[DFT-r2SCAN] Sc6Ir5Sn (Immm): heat of formation = -0.97 eV/atom
[DFT-r2SCAN] SrNi2In (Pmma, no. 51): heat of formation = -0.20 eV/atom
[DFT-r2SCAN] Co2SnGe (P21/c): heat of formation = 0.05 eV/atom
[DFT-r2SCAN] FeCoAlSi (Pmmm, no. 47): heat of formation = -0.40 eV/atom
[DFT-r2SCAN] BaFe3Sn6 (Cmcm, no. 63): heat of formation = -0.06 eV/atom
[r²SCAN+rVV10] Pb2InUS6 (R3): heat of formation = -0.96 eV/atom
[DFT-r2SCAN] ScNiRuSn (F-43m, no. 216): heat of formation = -0.49 eV/atom
[DFT-r2SCAN] Li2S2 (P42/mnm): heat of formation = -1.08 eV/atom
[DFT-r2SCAN] Rb3ScNp2O9 (P-3m1, no. 164): heat of formation = -2.92 eV/atom
[DFT-r2SCAN] CoNi2Cu (Pmmm, no. 47): heat of formation = 0.04 eV/atom
[DFT-r2SCAN] CrRu2Ir5 (Fmm2, no. 42): heat of formation = -0.12 eV/atom
[r²SCAN+rVV10] TlAgNpBr6 (P-31c): heat of formation = -1.21 eV/atom
[r²SCAN+rVV10] RbTl5Cl6 (C2/m, no. 12): heat of formation = -1.36 eV/atom
[DFT-r2SCAN] YZrFe10 (Pmmm): heat of formation = -0.01 eV/atom
[DFT-r2SCAN] Cr6Rh5Ir (Immm): heat of formation = -0.17 eV/atom
[DFT-r2SCAN] Cs3PbZn2F9 (P-3m1, no. 164): heat of formation = -2.76 eV/atom